Computed values

r2SCAN predicts that a (001)-oriented La<sub>3</sub>O<sub>13</sub>Si<sub>4</sub>Y surface (space group P-1) has an ionization energy of 6.15 eV.
r²SCAN+rVV10 predicts that the (001) surface of HfSnSe3 (space group Pnma) has an ionization energy of 5.36 eV.
r2SCAN predicts that a (120)-oriented Be<sub>4</sub>Te<sub>5</sub>Zn surface (space group I-4) has an ionization energy of 5.50 eV.
r²SCAN+rVV10 gives a (110)-oriented GaRbTe<sub>2</sub> surface (space group I4/mcm) an ionization energy of 3.09 eV.
r²SCAN+U+rVV10 gives a (100)-oriented CuNaO<sub>2</sub> surface (space group C2/m) an ionization energy of 5.81 eV.
r2SCAN predicts that a (001)-oriented O<sub>7</sub>Re<sub>2</sub> surface (space group P2<sub>1</sub>2<sub>1</sub>2<sub>1</sub>) has an ionization energy of 9.16 eV.
r2SCAN gives a (010)-oriented LaN<sub>3</sub>W surface (space group Pna2<sub>1</sub>) an ionization energy of 5.22 eV.
r2SCAN gives a (0001)-oriented FeGaO<sub>3</sub> surface (space group R-3) an ionization energy of 5.69 eV.
r²SCAN+rVV10 gives a (110)-oriented La<sub>2</sub>MnN<sub>3</sub> surface (space group Immm) an ionization energy of 3.22 eV.
r2SCAN predicts that a (011)-oriented BO<sub>3</sub>Sm surface (space group Pnma) (remark: 4f levels left out) has an ionization energy of 5.83 eV.
r²SCAN+U gives the (100) surface of SrBi2O4 (space group C2/m) an ionization energy of 4.87 eV.
r2SCAN gives a (0001)-oriented Be<sub>2</sub>HfN<sub>2</sub> surface (space group P6<sub>3</sub>/mmc) an ionization energy of 2.94 eV.